* aqueous conversion of [Ce(C2F3O2)(H2O)8]²⁺ (tricapped trigonal prismatic, doublet, ligand bound by 1 carboxyl O) to [Ce(C2F3O2)(H2O)7]²⁺ (dodecahedral, doublet, ligand bound by 1 carboxyl O), balanced by liquid water; ligand, in any protonation state: trifluoroacetate: LC-ωPBE-D3(BJ)/SMD//B3LYP-D4 with no outer waters (remark: not checked against measurements) change in standard Gibbs free energy at 25 °C -12.1 kJ/mol
* aqueous conversion of [WF3(OH)2(H2O)]⁻ (octahedral, triplet) to [WF3(OH)2]⁻ (trigonal bipyramidal, triplet), balancing H2O in the liquid state: LC-ωPBE-D3(BJ)/SMD//B3LYP-D4 with no outer waters (remark: not checked against measurements; a species may have a lower form) change in standard Gibbs free energy at 25 °C 16.2 kJ/mol
* aqueous conversion of [Ce(C6H4O2)2(C6H5O2)(OH)]³⁻ (roughly octahedral, doublet, ligand bound by 5 phenolic O, protonated at phenolic O) to [Ce(C6H4O2)3]³⁻ (octahedral, doublet, ligand bound by 6 phenolic O), balanced by liquid water; ligand, in any protonation state: catecholate: LC-ωPBE-D3(BJ)/SMD//B3LYP-D4 with no outer waters (remark: not checked against measurements) change in standard Gibbs free energy at 25 °C -9.7 kJ/mol
* the aqueous conversion of [CeBr(H2O)8]³⁺ (tricapped trigonal prismatic, singlet) to [CeBr(H2O)7]³⁺ (square antiprismatic, singlet), balanced by liquid water: PBE0-D3(BJ)/SMD//B3LYP-D4 with no outer waters (remark: not checked against measurements) change in standard Gibbs free energy at 25 °C -3.0 kJ/mol
* aqueous conversion of [Ta(C6H5O)(OH)5]⁻ (octahedral, singlet, ligand bound by 1 phenolic O) to [TaO(C6H5O)(OH)3]⁻ (square pyramidal, singlet, ligand bound by 1 phenolic O), balanced by liquid water; ligand, in any protonation state: phenolate: PBE0-D3(BJ)/SMD//B3LYP-D4 with no outer waters (remark: not checked against measurements) change in standard Gibbs free energy at 25 °C -3.3 kJ/mol
* aqueous conversion of [Mg(C6H5O2)(H2O)4]⁺ (octahedral, singlet, ligand bound by 1 phenolic O and 1 phenolic OH, protonated at coordinated phenolic O) to [Mg(C6H5O2)(H2O)5]⁺ (octahedral, singlet, ligand bound by 1 phenolic O, protonated at phenolic O), balanced by liquid water; ligand, in any protonation state: catecholate: PBE0-D3(BJ)/SMD//B3LYP-D4 with no outer waters (remark: not checked against measurements) change in standard Gibbs free energy at 25 °C 8.5 kJ/mol
* aqueous conversion of [Hf(HPO4)2(OH)(H2O)2]⁻ (pentagonal bipyramidal, singlet, ligand bound by 4 phosphoryl O, protonated at phosphoryl O ×2) to [Hf(HPO4)(H2PO4)(OH)2(H2O)3]⁻ (pentagonal bipyramidal, singlet, ligand bound by 2 phosphoryl O, protonated at phosphoryl O ×3), balanced by liquid water; ligand, in any protonation state: phosphate: r2SCAN-D4/SMD//B3LYP-D4 with no outer waters (remark: not checked against measurements) change in standard Gibbs free energy at 25 °C 6.6 kJ/mol
* aqueous conversion of [Sr(C2O4)(OH)(H2O)5]⁻ (distorted dodecahedral, singlet, ligand bound by 2 carboxyl O) to [Sr(C2O4)(OH)(H2O)4]⁻ (capped trigonal prismatic, singlet, ligand bound by 2 carboxyl O), balanced by liquid water; ligand, in any protonation state: oxalate: r2SCAN-D4/SMD//B3LYP-D4 with no outer waters (remark: not checked against measurements) change in standard Gibbs free energy at 25 °C 1.9 kJ/mol